First-principles data

When a Zn atom (with a share of the trapped electrons; neighbours O at 2.00, 2.01, 2.14 and 2.15 Å; nearest metal In at 2.72 Å; 5.16 Å from the defect) at an O vacancy holding one H (charge -1; as H on metal; the missing O was bonded to 2 In and 2 Ga; nearest metals Ga at 2.1 Å, In at 2.4 Å, Ga at 2.4 Å, In at 2.8 Å and In at 3.2 Å) in amorphous InGaZnO<sub>4</sub> generated with a cooling rate of 270 K/ps is calculated with LAK ΔSCF on r²SCAN geometries (remark: not checked against measurements; a learned potential made the glass; it may ionize in a larger cell; metals trap two of the electrons, and in HSE06 such forms are almost never as stable as charge +1; includes a lasting rearrangement of the glass; without the cell's charged background, about 0.2 eV higher per unit of positive charge), the zinc 2p core-level binding energy minus its mean value in the film without defects is -0.38 eV.